Simulation summary

ZnY6Te3S2 (space group C2/m), phosphorus atom occupying a tellurium lattice site (site 1 of 2), 1 out of 9 | r²SCAN+SOC (remark: doubtful: it includes the strain energy of another functional's geometry) | substitution energy -0.31 eV
Sr2Pt3AgSn4 (space group P-4m2), Ni substituting for Pt (4-fold site), 1 in 12 | PET-OMat-S (machine-learned potential) | substitution energy 1.03 eV
Pt2CuAl intermetallic (space group P4/mmm), calcium atom occupying a platinum lattice site, 1 out of 16 | GAM | substitution energy 2.33 eV
calcium vanadium oxide (Ca3V2O8) (space group C2/m), zirconium atom occupying a vanadium lattice site, 1 out of 8 | DFT (PBEsol) | substitution energy 1.81 eV
InSn2SbSe5 (space group P21), aluminum atom occupying a tin lattice site (2-fold site), 1 out of 8 | hybrid DFT (HSE06) (remark: doubtful: it includes the strain energy of another functional's geometry) | substitution energy 0.00 eV
cesium calcium cadmium oxide (Cs2CaCd2O4) (space group C2/m), arsenic atom occupying an oxygen lattice site (6-fold site), 1 out of 12 | hybrid DFT (HSE06) | substitution energy 3.80 eV
Hg4SeTe3 (space group Pmn21), phosphorus atom occupying a selenium lattice site, 1 out of 4 | mBEEF (remark: doubtful: it includes the strain energy of another functional's geometry) | substitution energy 1.21 eV
Zn4S3Te (space group Amm2), selenium atom occupying a tellurium lattice site, 1 out of 4 | SevenNet-l3i5 (machine-learned potential) | substitution energy -0.92 eV
HfCuSn intermetallic (space group I4/mmm), lead atom occupying a tin lattice site, 1 out of 10 | DFT (PBEsol) | substitution energy 0.99 eV
WOCl4 (space group I4), vanadium atom occupying a tungsten lattice site, 1 out of 5 | r²SCAN+rVV10 | substitution energy 0.99 eV
Cu3Au-type Pt3Ti, beryllium atom occupying a platinum lattice site, 1 out of 24 | TM (remark: doubtful: it includes the strain energy of another functional's geometry) | substitution energy 1.21 eV
B5N3P2 (space group Imm2), silicon atom occupying a boron lattice site (next to 4 N), 1 out of 35 | r²SCAN+rVV10 | substitution energy 1.61 eV
tantalum vanadium carbide (Ta3V2C5) (space group C2/m), boron atom occupying a carbon lattice site (next to 3 Ta and 3 V), 1 out of 15 | hybrid DFT (HSE06) | substitution energy 0.07 eV
Ba4LaRu3O12 (space group R-3m), Ir substituting for Ru (site 1 of 2), 1 in 6 | DFT (PBEsol) (remark: not the ground state) | substitution energy 0.72 eV
tungsten titanium vanadium carbide (WTi2VC4) (space group R-3m), zirconium atom occupying a tungsten lattice site, 1 out of 4 | r²SCAN-L (remark: doubtful: it includes the strain energy of another functional's geometry) | substitution energy -1.56 eV
MgScNiCu intermetallic (space group F-43m), hafnium atom occupying a scandium lattice site, 1 out of 8 | r²SCAN+rVV10 | substitution energy 0.03 eV